Simulation summary

According to r²SCAN, Sr2Pt3Al9 (space group Cmcm) has a resistivity times mean free path along worst axis of 72.4 ×10⁻¹⁶ Ω m².
At the r²SCAN level, HfCoGe2 (space group P4/nmm) shows a resistivity times mean free path along worst axis of 21.2 ×10⁻¹⁶ Ω m².
According to r²SCAN, CaCuSn2 (space group Cmcm) has a resistivity times mean free path along worst axis of 64.3 ×10⁻¹⁶ Ω m².
At the r²SCAN level, Y2Sc6Zr (space group P-62m) shows a resistivity times mean free path along worst axis of 40.0 ×10⁻¹⁶ Ω m² and a spin polarisation of current of 3 %.
At the r²SCAN level, Mg5HfRh6 (space group Cmmm) shows a resistivity times mean free path along worst axis of 13.3 ×10⁻¹⁶ Ω m².
According to r²SCAN, Pd7GeP2 (space group I4/mmm) has a resistivity times mean free path along worst axis of 31.4 ×10⁻¹⁶ Ω m².
According to r²SCAN, ZrPd8Al2 (space group C2/m) has a resistivity times mean free path along worst axis of 20.1 ×10⁻¹⁶ Ω m².
According to r²SCAN+U, Bi2Cu3O8 (space group P21/c) has a resistivity times mean free path along worst axis of 74.6 ×10⁻¹⁶ Ω m².
According to r²SCAN, La2Zn (space group P4/mmm) has a resistivity times mean free path along worst axis of 93.7 ×10⁻¹⁶ Ω m².
At the r²SCAN level, Nb4SbS8 (space group P63/mmc) shows a resistivity times mean free path along worst axis of 438 ×10⁻¹⁶ Ω m².
At the r²SCAN+rVV10 level, Yb3SbIBr2 (space group P4/mmm) shows a resistivity times mean free path along worst axis of 980 ×10⁻¹⁶ Ω m².
According to r²SCAN, SrNiPdSb2 (space group P4/nmm) has a resistivity times mean free path along worst axis of 52.9 ×10⁻¹⁶ Ω m².